compound & symmetry & theory & hyperbolic window width [eV] & average imaginary part of the interband relative permittivity (800–2500 nm) \\
\hline
ordered LaRh2Ge1.5Si0.5 & P-4m2, tetragonal & DFT-r2SCAN & 0.00 & 39 \\